Simulation summary

gas-phase dissociative electron attachment e⁻ + B(vinyl)3 → B(vinyl)2 + C2H3⁻ | PBE0-D3(BJ)//ωB97X-D3(BJ) (remark: not checked against measurements) | thermochemical threshold energy at 0 K: 3.82 eV